Formula & System & Functional & Remark & ¹¹⁵In NQCC (C_Q) [MHz] \\
\hline
InGaZnO4 in a low-density amorphous state at 4.75 g/cm³ & In atom (bonded to 5 O; 3.92 Å from the defect) at an O vacancy holding one H (charge -1; as H on metal; the missing O was bonded to 2 In and 1 Ga; nearest metals Ga at 1.9 Å, In at 2.0 Å, In at 3.1 Å, Zn at 3.1 Å and In at 3.8 Å) & HSE06 on r²SCAN geometries & such values missed their lab check, which had only other elements; a learned potential made the glass; it may ionize in a larger cell; metals trap two of the electrons, and in HSE06 such forms are almost never as stable as charge +1 & 213 \\